Simulation summary

CoAl6Si2 in P-62m, Ge substituting for Si, 16.7% Ge | vdW-DF-C09 | density of electronic states g(E) within roughly 0.4 eV on either side of the Fermi level: 0.256 states/eV per atom
tetragonal Sr₂Zn₃Al₄Si in P4̄m2, Znᵢ (q = 0), calculated in a cell of 30 atoms | DFT-HSE06 | density of electronic states g(E) within roughly 0.4 eV on either side of the Fermi level: 0.255 states/eV per atom
Y3WO7 in C2221 | WC | density of electronic states g(E) within roughly 0.4 eV on either side of the Fermi level: 0.273 states/eV per atom
Nb3In in Pm-3n, Zr substituting for In, 1 in 8 | DFT-HSE06 | density of electronic states g(E) within roughly 0.4 eV on either side of the Fermi level: 0.905 states/eV per atom
cubic Hf₃ZrO in Pm3̄m, S_O, site fraction 1/8 | OFR2 | density of electronic states g(E) within roughly 0.4 eV on either side of the Fermi level: 0.736 states/eV per atom
Ta5Al3 in Fmmm, Hf substituting for Ta (14-fold site), 1 in 20 | DFT-r2SCAN | density of electronic states g(E) within roughly 0.4 eV on either side of the Fermi level: 0.480 states/eV per atom
La3Ag3Zn8 in C2/m | r2SCAN+SOC | density of electronic states g(E) within roughly 0.4 eV on either side of the Fermi level: 0.533 states/eV per atom
La2YRh4Sb3 in P-4m2, neutral Rh interstitial, 30-atom cell | DFT-HSE06 | density of electronic states g(E) within roughly 0.4 eV on either side of the Fermi level: 0.512 states/eV per atom